Calculations on Mn₂Pt₅Cu (I4/mmm) with DFT (r2SCAN) yield a minimum Mn–Pt interatomic distance of 2.73 angstrom, a minimum Pt–Cu interatomic distance of 2.73 angstrom and a shortest Pt–Pt bond length of 2.73 angstrom.

Calculations on Tl2Mg(SeO3)2 (R-3m) with DFT (r2SCAN) yield an energy above the convex hull of 0.0 meV per atom, a cohesive energy per atom of 3.86 eV/atom, a volumetric mass density of 6.55 g/cc and a ΔE_f with SOC of -1.286 eV/atom.

Calculations on Y₂Ag₁₅Zn₂ (R3̄m) with DFT (r2SCAN) yield a resistivity–mean free path product along the worst axis of 15.4 ×10⁻¹⁶ Ω m².

Calculations on K₂MnF₅·H₂O (P2₁/m) with r2SCAN+U yield a m_e* (⊥ ab) of 6.2 m_e and an electron effective mass along the a axis of 7.8 m_e.

Calculations on HfZr₅Al₃ (P6₃/mcm) with DFT (r2SCAN) yield a Hf 5d PDOS at E_F (states/eV/Hf atom) of 1.10, a Zr 4d PDOS at E_F (states/eV/Zr atom) of 1.00 and an Al 3p PDOS at E_F (states/eV/Al atom) of 0.20.

With DFT (r2SCAN), we obtain for Y₃NiPt₂ (P2₁/m) a calculated electronic band gap of 0.00 eV.

With DFT (r2SCAN), we obtain for Ca₂ZnGe₂ (C2/m) an imaginary part of the interband dielectric function at 0.5 eV of 12, an imaginary part of the interband dielectric function at 0.75 eV of 14, an imaginary part of the interband dielectric function at 1 eV of 11, an imaginary part of the interband dielectric function at 1.25 eV of 13, an imaginary part of the interband dielectric function at 1.5 eV of 14 and an imaginary part of the interband dielectric function at 2 eV of 21.

Calculations on NaFe₂Mo₃O₁₂ (P1̄) with r2SCAN+U yield an energy above the convex hull of 9 meV per atom and a volumetric mass density of 3.92 g/cc.